| Crystal | Space group | Case | Functional | Density of states within about 0.2 eV of the Fermi energy [states/eV per atom] |
|---|---|---|---|---|
| In4PAs3(11-20) surface | R-3m, #166 | 7.9 Å film | GGA-PBEsol | 0.432 |
| Ni2Zn2Ge | P-3m1 | (10-10) surface, 13.6 Å film | DFT-LDA | 0.459 |